Calculated properties

- C₂H₂ adsorbate on the clean (111) surface of copper, not dissociated, surface concentration 1.14E14 cm-2: vdW-DF2 shortest bond from adsorbate C to surface Cu 2.08 Å